wurtzite MgO (P63mc)
functional: HSE06@PBE
calculated Eg: 4.99 eV
measured: MgO (magnesia, Fm-3m): band gap = 7.8 eV

CuAlTe2 (I-42d), (110) surface, 8.6 Å film
functional: PBEsol+D3
valence band maximum below the vacuum level: 5.02 eV

rhombohedral Al₂GaInO₆ (R3)
functional: DFT (PBE)
enthalpy of formation: -2.30 eV/atom

WMoTe4 (Cm)
functional: rVV10
K0: 40 GPa

trigonal Sn₇Si (P3m1), neutral vacant tin site (VSn) (site 6 of 7), 32-atom host supercell, Si-rich regime
functional: rSCAN
remark: doubtful
E_form: 1.92 eV

L10 GaMn(110) surface (P4/mmm), 3.8-Å-thick slab
functional: DFT (PBEsol)
work function Φ: 4.54 eV

trigonal CuLiClBr(112̄0) surface (P3m1), 5.8-Å-thick slab
functional: r2SCAN meta-GGA
calculated smallest direct gap: 2.889 eV

tetragonal CuRh₂(101) surface (I4/mcm), 7.3-Å-thick slab
functional: DFT (PBE)
density of electronic states g(E) within roughly 0.2 eV on either side of the Fermi level: 1.609 states/eV per atom
largest local spin magnetic moment μ_spin: 0.001 μB

NaAlGe (P4/nmm), (100) surface, 6.3 Å film
functional: SCAN
density of electronic states g(E) within roughly 0.2 eV on either side of the Fermi level: 0.292 states/eV per atom

tetragonal Al₅CuTaW (P4/mmm), substitutional silver impurity at the copper site (AgCu), 1 out of 4
functional: DFT (PBE)
unit-cell parameter a: 3.819 Å
lattice parameter c: 8.478 Å
average distance from the dopant site to its 12 nearest neighbors: 2.820 Å
per-atom volume change ΔV/V0: 1.289 %

tetragonal SnMg₂SiN₄(100) surface (I4̄), 4.7-Å-thick slab
functional: HSE06 hybrid DFT
electron affinity (EA): 3.20 eV

MgZn3S4 (Pmn21), (100) surface, 9.6 Å film
functional: DFT (PBEsol)
surface energy per unit area: 0.49 J m-2

monoclinic Al₂Ga₂SiO₈(001) surface (C2/m), 7.5-Å-thick slab
functional: r²SCAN+D4
surface energy per unit area: 1.78 J m-2

orthorhombic PdSi (palladium monosilicide) (Pmmn), (001)-oriented surface, 5.0-Å-thick slab
functional: r²SCAN+rVV10
work function Φ: 4.49 eV

monoclinic InSc₂YN₄ (P2/m)
functional: DFT (PBEsol)
remark: doubtful
low-frequency dielectric constant: 53.1

GeSnO4 (Pmn21)
functional: MACE-MPA-0+D3(BJ) (machine-learned potential)
enthalpy of formation: -1.87 eV/atom

rhombohedral BaB₆ (barium hexaboride) (R3̄m), neutral oxygen interstitial defect (Oᵢ), 28-atom supercell at +3% equibiaxial strain parallel to (111), Ba-rich growth conditions
functional: DFT (PBEsol)
E_form: -2.07 eV

ZnTe (zinc telluride), (110)-oriented surface, 4.2-Å-thick slab
functional: HSE06 hybrid DFT
electron affinity (EA): 2.46 eV
measured: ZnTe (F-43m): electron affinity = 3.5 eV (approximate value)

Sn2PbSi5 (Pm)
functional: DFT (PBE)
enthalpy of formation: 0.24 eV/atom

SiO₂ (silicon dioxide), film with its surfaces parallel to the (0001) planes, about 9 Å thick, with selenium in place of the outermost oxygen
functional: DFT-LDA
electron affinity (EA): 4.33 eV

monoclinic TaAlN₂O (Cc)
functional: HSE06 hybrid DFT
calculated largest Eg near the Fermi energy: 4.263 eV
calculated highest occupied to lowest unoccupied eigenvalue gap: 4.263 eV

TiCu2Al (P4mm), (110) surface, 10.3 Å film
functional: r2SCAN meta-GGA
density of electronic states g(E) within roughly 0.2 eV on either side of the Fermi level: 0.682 states/eV per atom

tetragonal AlCu(110) surface (P4/mmm), 6.2-Å-thick slab
functional: revPBE
remark: doubtful: it includes the strain energy of another functional's geometry
surface energy per unit area: 1.04 J m-2

tetragonal WGeSi (I4mm), neutral vacant silicon site (VSi), cell size N_atoms = 27
functional: DFT (PBEsol)
density of electronic states g(E) within roughly 0.4 eV on either side of the Fermi level: 0.351 states/eV per atom

Sn₂SiGeS₈, ultrathin sheet
functional: DFT-LDA
calculated Eg: 0.63 eV

TiS (P-6m2)
functional: PW91
remark: doubtful
density of electronic states g(E) within roughly 0.2 eV on either side of the Fermi level: 0.187 states/eV per atom

monoclinic Ge₃Si₃N₈ (C2)
functional: DFT (PBEsol)
K0: 228 GPa

ZrCrCN (P3m1)
functional: DFT (PBEsol)
total magnetic moment per atom: 0.41 μB per atom

InAl3N4 (P3m1)
functional: PET-OMAD-S (machine-learned potential)
V/N: 11.7 Å^3/atom

InSe (R3m), sheet, 3 layers
functional: PBE+D3(BJ)
valence band maximum below the vacuum level: 5.48 eV

SrO (strontia), film with its surfaces parallel to the (001) planes, about 13 Å thick, with cadmium in place of the outermost strontium
functional: HSE03
calculated Eg: 1.43 eV

CdZn4Se5 (I-4m2), (100) surface, 6.1 Å film
functional: CHGNet 0.3.0 (machine-learned potential)
surface energy per unit area: 0.23 J m-2